crystal; space group; case; functional; remark; result
BaHfAu4Al4; P4mm; -; PET-OMat-S (machine-learned potential); without LO-TO splitting; top optical phonon 389 cm⁻¹
Zr2PO; R-3m; P = 7.5 GPa; MACE-MPA-0 (machine-learned potential); -; volume 14.5 Å³ per atom